{"compound": "Cu2RhO2F", "space_group": "P-1", "method": "DFT (r2SCAN)", "volume [Å³ per atom]": 11.9}
{"compound": "Hf₃ZnC₂", "space_group": "P6₃/mmc", "method": "DFT (r2SCAN)", "volume [Å³ per atom]": 15.1}
{"compound": "AgCo₂O₄", "space_group": "P2/c", "method": "hybrid DFT (HSE06)", "volume [Å³ per atom]": 11.9}
{"compound": "Ca₂MnAl₃", "space_group": "C2", "method": "DFT (r2SCAN)", "volume [Å³ per atom]": 21.3}